RuRhAl12 (Amm2), neutral B interstitial, 28-atom cell by r²SCAN+SOC → density of states within about 0.4 eV of the Fermi level 0.297 states/eV per atom
PdIn2(100) surface (I4/mcm), 9.8 Å thin film by DFT-HSE06 → work function 3.9 eV
Hf2Ge (I4/mcm), Al at the Ge position, 1 of 8 replaced by SG4 → density of states within about 0.4 eV of the Fermi level 0.515 states/eV per atom
Ge2Si (C2) by DFT-PBEsol → calculated widest gap near the Fermi level 0.636 eV, calculated gap between filled and empty levels 0.636 eV
Sr3YPd8 (Cm), neutral Sr-site vacancy (next to 12 Pd, 3 Sr and 1 Y), 36-site supercell by DFT-HSE06 → density of states within about 0.4 eV of the Fermi level 0.313 states/eV per atom
In4Ga3Sb7 (Imm2), neutral Sb vacancy (site 7 of 7), 28-atom cell, from the pure elements by r²SCAN+D4 (remark: doubtful: it includes the strain energy of another functional's geometry) → formation energy 2.7 eV
ordered InP0.5As0.5 (P4/mmm), Se at the As position, 1 of 8 replaced by DFT (LDA) (remark: doubtful: it includes the strain energy of another functional's geometry) → substitution energy -1.1 eV
Au2Ag7Sn3 (Amm2), Al at the Sn position (next to 6 Ag and 6 Sn), 1 of 9 replaced by TM → density of states within about 0.4 eV of the Fermi level 0.307 states/eV per atom
SrPd2Ga5 (Immm), Na substituting for Sr, 1 in 4 by DFT-PBEsol → substitution energy 1.8 eV
Mg2YAs2, slab cut parallel to the (11-20) plane, thickness: approx. 11 Å, indexing: ordered cell by DFT-PBEsol → density of states within about 0.2 eV of the Fermi level 0.430 states/eV per atom
Cs2MgCrH6 (P-3m1) by DFT-r2SCAN → bulk modulus 20 GPa
AgCu2Al (Pmmn) by DFT-PBEsol → density of states within about 0.2 eV of the Fermi level 0.325 states/eV per atom
Ni4InSb (Cmcm), (110) surface, 10.9 Å film by DFT-PBEsol → surface energy 1.7 J/m2
La4Fe3CoSn4N4 (I-42m) by SOGGA → net magnetic moment 0.5 μB/atom
Ca2PdAu (P4/mmm), Na at the Ca position, 1 of 16 replaced by DFT (LDA) → density of states within about 0.4 eV of the Fermi level 0.423 states/eV per atom
Mo2Si (I4/mcm), neutral Si-site vacancy, 24-site supercell by DFT-HSE06 → density of states within about 0.4 eV of the Fermi level 0.550 states/eV per atom